| Crystal | Symmetry | Functional | Volume [Å³ per atom] |
|---|---|---|---|
| triclinic PbCu3Mg3Cd2V6O24 | P1 | r2SCAN+U | 13 |
| orthorhombic K4NaTa5O15 | Pmm2 | r2SCANh | 13 |
| rhombohedral CdAlSbS | R3m | r2SCAN+rVV10 | 27 |
| rhombohedral Ti5Mo3 | R-3m | DFT (r2SCAN) | 16 |
| CuAu-ordered In0.5Ga0.5P | - | r2SCAN+rVV10 | 23 |
| orthorhombic Cs2Te3 | Pnma | HSEsol | 43 |
| hexagonal Mo2Co3Si | P63/mmc | DFT-PBEsol | 12 |
| orthorhombic CrAu5 | Cmmm | r2SCAN+rVV10 | 17 |